Simulation summary

[transition-state theory on HSE06-D3(BJ)//r2SCAN+rVV10] (001)-oriented silicon with a chemisorbed chlorine adlayer (2×1 reconstruction), reaction GeCl2(g) + Cl* → GeCl3* (insertion in a surface bond) at a surface Ge atom next to Si, simulation cell of area 2.36 nm² (remark: not checked against measurements): log10 of the first-order rate constant in s⁻¹ for barrier crossing from the adsorbed state at 800 °C = 8.4, log10 of the first-order rate constant in s⁻¹ for barrier crossing from the adsorbed state at 1000 °C = 8.9
[transition-state theory on ωB97M-V//r2SCAN+rVV10 with a CCSD(T) cluster correction] α-cristobalite SiO2(101) with 4.9 single silanols per nm², reaction O-H* + SiMe3(NHSiMe3) → O-SiMe3* + SiMe3(NH2) (first ligand exchange), 1.63 nm² cell (remark: r2SCAN+rVV10 missed its lab check on barriers): log₁₀ of the first-order rate constant for reaction from the adsorbed state, in s⁻¹, at 100 °C = 0.4, log₁₀ of the first-order rate constant for reaction from the adsorbed state, in s⁻¹, at 200 °C = 2.9, log₁₀ of the first-order rate constant for reaction from the adsorbed state, in s⁻¹, at 300 °C = 4.5, log₁₀ of the first-order rate constant for reaction from the adsorbed state, in s⁻¹, at 400 °C = 5.6
[transition-state theory on rev-vdW-DF2//r2SCAN+rVV10] Ge(110) with a single hydrogen atom chemisorbed on each first-layer germanium atom, etch step (*Ge)(*GeH)2GeH + H2O(g) + H2O(g) → (*GeH)2GeH(OH) + *GeH + H2O(g) (H2O breaking the Ge-Ge back bond, with a second H2O as the proton's relay), in-plane cell area of 1.36 nm² (remark: r2SCAN+rVV10 missed its lab check on barriers): base-10 logarithm of the first-order rate constant in s⁻¹ for reaction of the adsorbed reactant at 25 °C = -14.8, base-10 logarithm of the first-order rate constant in s⁻¹ for reaction of the adsorbed reactant at 250 °C = -4.6, base-10 logarithm of the first-order rate constant in s⁻¹ for reaction of the adsorbed reactant at 600 °C = 0.8
[transition-state theory on r2SCAN+rVV10] 2×1-reconstructed clean Si(001) surface at +1.5% biaxial in-plane strain, reaction SiH2Cl2(g) → SiHCl2* + H* (dissociative adsorption) at the two atoms of one dimer (bare Si and bare Si), surface supercell of 2.44 nm² (remark: this method missed its lab check on barriers): log₁₀ of the first-order rate constant for reaction from the adsorbed state, in s⁻¹, at 800 °C = 11.6, log₁₀ of the first-order rate constant for reaction from the adsorbed state, in s⁻¹, at 1000 °C = 11.6
[transition-state theory on rev-vdW-DF2//r2SCAN+rVV10] slab of AlN(0001) passivated with OH on ¾ of its uppermost Al atoms and H₂O on the remaining ¼, etch step *Al + *OH + HF(g) → *Al-F + H2O(g) (HF turning OH into H2O), cell area 1.00 nm² (remark: not checked against measurements; other bonds change too; the polar slab has an unscreened field; the surface is metastable, as it has a lower form): log10 of the first-order rate constant in s⁻¹ for reaction of the adsorbed reactant at 25 °C = 2.3, log10 of the first-order rate constant in s⁻¹ for reaction of the adsorbed reactant at 250 °C = 6.5, log10 of the first-order rate constant in s⁻¹ for reaction of the adsorbed reactant at 600 °C = 8.7
[transition-state theory on HSE06-D3(BJ)//r2SCAN+rVV10] β-Si3N4(0001) with 6.0 NH2 and 6.0 NH per nm², etch step (*N)2(*NH)SiH + HF(g) + H2O(g) → (*N)2(*NH)SiF + H2(g) + H2O(g) (HF replacing H, with H2O as the proton's relay), 1.50 nm² cell (remark: r2SCAN+rVV10 missed its lab check on barriers; a higher saddle may lie on the way): base-10 logarithm of the first-order rate constant in s⁻¹ for reaction of the adsorbed reactant at 25 °C = -21.6, base-10 logarithm of the first-order rate constant in s⁻¹ for reaction of the adsorbed reactant at 250 °C = -7.0, base-10 logarithm of the first-order rate constant in s⁻¹ for reaction of the adsorbed reactant at 600 °C = 0.9